First-principles data

Formula & System & Method & Remark & Result \\
\hline
β-ZrF4(-111) & ligand transfer F* + HCOOH → HCOO* + HF, which hands HCOO to a top Zr atom (originally bonded to 6 F), 1.80 nm² cell & r2SCAN+rVV10 & the saddle may be that of another motion & zero-point correction to the activation barrier from the adsorbed state -0.09 eV; ZPE correction to the transition-state energy (vs. separated reactants) -0.02 eV \\
fluorinated α-Al₂O₃(0001) with 10.2 F/nm² & ligand transfer F* + Zn(C2H5)2 → C2H5* + ZnF(C2H5), which hands C2H5 to a top Al atom (originally bonded to 2 O and 2 F), in-plane supercell area: 1.37 nm2 & r2SCAN+rVV10 & the starting site has a lower form & zero-point correction to the activation barrier from the adsorbed state -0.02 eV; ZPE correction to the transition-state energy (vs. separated reactants) 0.03 eV; ZPE correction to E_ads before reaction 0.04 eV; zero-point vibrational energy correction to the overall reaction energy, separated reactants to separated products 0.01 eV \\
NH₂/NH-terminated β-Si₃N₄(0001) (6.0 NH₂/nm², 6.0 NH/nm²) & etch step (*N)2(*NH)SiCl + HCl(g) + H2O(g) → (*N)(*NH)SiCl2 + *NH + H2O(g) (HCl breaking the Si-N back bond (to *N), with H2O as the proton's relay), lateral cell size: 1.50 nm² & r2SCAN+rVV10 & a proton is already shared or passed in the adsorbed state & ZPE correction to the activation energy from the adsorbed state -0.03 eV; change in zero-point energy on co-adsorption of the two molecules before they react 0.24 eV \\
Ge(111), with one H on each top Ge atom & etch step (*Ge)GeF3 → *GeF + GeF2(g) (GeF2 leaving; once the site has reacted with 2 HF), 1.25 nm² cell & r2SCAN+rVV10 & - & ZPE correction to the activation barrier -0.05 eV \\
bare α-quartz SiO2(0001), closed by siloxane bridges & etch step (*O)SiF3 + HCl(g) → *OH + SiClF3(g) (HCl breaking the last Si-O back bond; once the site has reacted with 3 HF), 1.44 nm² cell & r2SCAN+rVV10 & - & ZPE correction to the activation energy from the adsorbed state -0.02 eV; zero-point energy correction to the TS energy with respect to the isolated reactants 0.01 eV; ΔE_ZPE of adsorption into the pre-reaction state 0.03 eV; zero-point contribution to ΔE_rxn from separated reactants to separated products 0.10 eV \\
Si(100)-(2×1), with one H on each dimer atom & etch step (*Si)2SiBr2 → the surface without it + SiBr2(g) (SiBr2 leaving; once the site has reacted with 1 HBr), 1.18 nm² cell & r2SCAN+rVV10 & the saddle covers only part of the step & ZPE correction to the activation barrier -0.04 eV \\
clean (001) facet of m-HfO₂ & etch step CF3I(g) → CF3 (on 1 O) + I (on 2 Hf), with the surface's O-Hf and Hf-O formed, and O-Hf and Hf-O parted (CF3I breaking its C-I bond), in-plane supercell area: 1.06 nm2 & r2SCAN+rVV10 & the surface is metastable, as it has a lower form & zero-point correction to the activation barrier from the adsorbed state -0.03 eV; ZPE correction to the transition-state energy (vs. separated reactants) -0.02 eV; ZPE correction to E_ads before reaction 0.02 eV; zero-point correction to ΔE_r, infinitely separated reactants to product 0.07 eV \\
GaN(10-10), with one NH2 on each top Ga and one H on each top N & reaction N-H* + Ga(NMe2)3 → N-Ga(NMe2)2* + HNMe2 (first ligand exchange), 0.99 nm² cell & r2SCAN+rVV10 & - & zero-point energy correction to the activation energy from the adsorbed state -0.12 eV; ZPE correction to the transition state energy, referenced to the separated reactants -0.09 eV; ZPE(adsorbed state before reaction) − ZPE(separated reactants) 0.04 eV; zero-point vibrational energy (ZPVE) correction to the reaction energy between separated reactants and separated products 0.04 eV \\
Si0.5Ge0.5(100)-(2×1), with one F on each dimer atom & etch step (*Si)SiF3 + *Ge-F → *Si-*Ge + SiF4(g), where the two that stay were already bonded before the step (SiF4 leaving, with a neighbour's F; once the site has reacted with 2 F2), at the Si that starts bonded to F at 1.56, F at 1.58, F at 1.60 and Si at 2.33 Å, whose 2.33 Å bond breaks, 1.22 nm² cell & r2SCAN+rVV10 & one random arrangement of the alloy & ZPE correction to the activation barrier -0.02 eV \\
fluorine-passivated β-Ga₂O₃(010) with 11.6 fluorine atoms per nm² & ligand transfer F* + B(OCH3)3 → OCH3* + BF(OCH3)2, which hands OCH3 to a top Ga atom (originally bonded to 3 F and 2 O), in-plane supercell area: 1.37 nm2 & r2SCAN+rVV10 & the saddle may be that of another motion; the surface is metastable, as it has a lower form & zero-point correction to the activation barrier from the adsorbed state 0.02 eV; ZPE correction to the transition-state energy (vs. separated reactants) 0.02 eV \\
InF3(01-12) & ligand transfer F* + Al(C2H5)3 → C2H5* + AlF(C2H5)2, which hands C2H5 to a top In atom (originally bonded to 6 F), 1.17 nm² cell & r2SCAN+rVV10 & the saddle may be that of another motion & zero-point correction to the activation barrier from the adsorbed state -0.03 eV; ZPE correction to the transition-state energy (vs. separated reactants) 0.00 eV \\
amorphous AlOF & ligand transfer F* + CCl4 → Cl* + CFCl3, which hands Cl to a top Al atom (originally bonded to 4 F and 2 O), 1.39 nm² cell & r2SCAN+rVV10 & one site of one small amorphous model; the starting site has a lower form & zero-point correction to the activation barrier from the adsorbed state -0.01 eV; ZPE correction to the transition-state energy (vs. separated reactants) 0.01 eV; ZPE correction to E_ads before reaction 0.02 eV; zero-point vibrational energy correction to the overall reaction energy, separated reactants to separated products 0.01 eV \\